First-principles data

Task: estimate the r2SCAN result for GaBiV2O8 (P-1, no. 2).
Answer: atomic volume 12 Å³/atom

Q: What does HSE06 give for Ge2TeS3 (C2, no. 5) ([010] axis strained uniaxially by -0.5%)?
A: The atomic volume is 28 Å³/atom.

Task: estimate the r2SCAN result for TaCr2CN2 (P3m1, no. 156).
Answer: atomic volume 9 Å³/atom

Q: What does HSE06 give for YOs2Ge2 (I4/mmm, no. 139)?
A: The atomic volume is 18 Å³/atom.